In3AsSb2 [Cm] by DFT (PBE) -> lattice constant a 7.933 Å, lattice constant b 13.77 Å, cell parameter along the c axis 4.598 Å
SrF2, (111) slab, about 10 Å thick, with H for the outermost F by DFT (PBEsol) -> thickness excluding van der Waals radii 8.348 Å, substituent–host NN distance in the slab 2.501 Å